(NH₄)₂Cd₃(SO₄)₃(OH)₂·2H₂O (space group Cmc2₁) | r2SCAN+rVV10 | electrons per atom (filled shells, N 2p): 4.2 | band centre from the valence band top (filled shells, N 2p): -7.32 eV | electrons per atom (filled shells, H 1s): 0.4 | band centre from the valence band top (filled shells, H 1s): -7.27 eV | electrons per atom (filled shells, Cd 4d): 10 | band centre from the valence band top (filled shells, Cd 4d): -5.78 eV
VFe14Zn (space group Cmmm) | r2SCAN+SOC | magnetic anisotropy constant: 0.28 MJ/m³ | magnetic anisotropy energy: 0.022 meV per magnetic atom | magnetic anisotropy field: 0.34 T | magnetic hardness parameter: 0.29 | bound on the energy product: 465 kJ/m³ | spin magnetisation: 2.06 T
Cl8 Cs1 Mo1 Tl2 (space group P2/m) | r2SCAN+U+rVV10 | energy above hull: 114 meV/atom | density: 4.45 g/cm³ | formation energy with spin-orbit coupling: -1.217 eV/atom
O12 Sb1 Se4 V1 (space group P2₁/c) | r²SCAN | shear modulus: 29.5 GPa | Young's modulus: 72.1 GPa | Poisson ratio: 0.22 | density: 4.28 g/cm³ | hydrostatic bulk modulus: 43.3 GPa | universal anisotropy index: 1.6; vs experimental value: O12 Sb1 Se4 V1 (Pa-3): density = 4.365 g/cm³ (X-ray diffraction)
Er3NiGaS7 (space group P63) | r²SCAN | elastic constant (C11): 120 GPa | elastic constant (C12): 37.8 GPa | elastic constant (C13): 47.6 GPa | elastic constant (C33): 123 GPa | elastic constant (C44): 42.0 GPa
Au6 Ga2 Y1 (space group C2/m) | r²SCAN | width of hyperbolic range: 0.00 eV | mean interband ε2 from 800 to 2500 nm: 47
Pt4Ge3Si (space group Pm) | r²SCAN | elastic constant (C46): -3.5 GPa
Ir3 Pt3 V2 (space group P6̄m2) | r²SCAN | net spin moment (with spin-orbit coupling): 0.69 μB per formula unit
Mo5 Ta6 Ti1 (space group Cmmm) | r²SCAN | states at the Fermi level per eV per atom of its element (Ti 3d): 1.79 | states at the Fermi level per eV per atom of its element (Ta 5d): 0.66 | states at the Fermi level per eV per atom of its element (Mo 4d): 0.72
Ba3 Ga8 (space group Immm) | r²SCAN | calculated band gap: 0.0 eV
Cu6 Ga1 Ge1 (space group Pmm2) | r²SCAN | permittivity at 633 nm (ε1): -7.5 | permittivity at 633 nm (ε2): 6.8
B4 Nb1 Ta2 (space group Immm) | r²SCAN | width of hyperbolic range: 0.00 eV | mean interband ε2 from 800 to 2500 nm: 33